DFT results

crystal, symmetry, case, theory, M_tot(with vacancy) − M_tot(pristine) [μ_B]
MoTeSe, P-3m1, neutral vacant Mo site, r2SCAN+rVV10, 4